crystal; symmetry; theory; remark; result
SrMo₂O₂(P₂O₇)₂; P2₁/c; r²SCAN+U; -; "highest phonon frequency 1264 cm-1; highest longitudinal phonon frequency at gamma 1262 cm-1; mean phonon frequency 496 cm-1; Debye temperature of the mean phonon frequency 952 K; widest phonon gap 122 cm-1; zero point energy 92.3 meV/atom"
AgRuF₆; R3̄; DFT (r2SCAN); -; "highest phonon frequency 677 cm-1; highest longitudinal phonon frequency at gamma 667 cm-1; mean phonon frequency 273 cm-1; Debye temperature of the mean phonon frequency 524 K; widest phonon gap 250 cm-1; zero point energy 50.8 meV/atom"
Ag₃GeF₇; Cm; DFT (r2SCAN); -; "highest phonon frequency 634 cm-1; highest longitudinal phonon frequency at gamma 634 cm-1; mean phonon frequency 240 cm-1; Debye temperature of the mean phonon frequency 461 K; widest phonon gap 75 cm-1; zero point energy 44.7 meV/atom"
MgGa5O8; F-43m; DFT (r2SCAN); "has imaginary modes; may be too low, without LO-TO splitting"; highest phonon frequency 675 cm-1